When ScInCd2Al2O8 [Pm] is calculated with DFT (PBE), the mean interatomic distance between scandium and its 6 nearest neighbouring atoms is 2.167 Å and the mean interatomic distance between indium and its 6 nearest neighbouring atoms is 2.213 Å. When a 2D sheet of 6H-cadmium diiodide [P3m1] (2 ML) is calculated with PBE+D3(BJ), the cleavage energy E_cl is 0.23 J/m2. When the (110) face of Ru2CoSn intermetallic [Fm-3m] (4.3 Å thick layer) is calculated with DFT (PBEsol), the γ_surf is 1.73 J/m2. When Co(Ni) in fluorite-type nickel disilicide (1/8 substitution) is calculated with vdW-DF2, the N(E) within ~0.4 eV of E_F is 0.232 states/eV per atom. When NbMoGe2Si2 [Pm] is calculated with PET-MAD-S 1.6 (machine-learned potential), the G_Hill is 125.3 GPa, the aggregate Young's modulus Y (VRH) is 298.7 GPa and the VRH Poisson's ratio is 0.192. When the (110) face of TaWMo intermetallic [Fmm2] (5.3 Å thick layer) is calculated with DFT (PBE), the work function φ is 4.12 eV. We ran DFT-LDA on the (010) surface of SnGeS2 [Cm] (7.7 Å film) and found that its ionization potential is 4.81 eV. We ran rev-vdW-DF2 on SnBiSbTe4 [C2/m] and found that its calculated band gap E_g is 0.18 eV.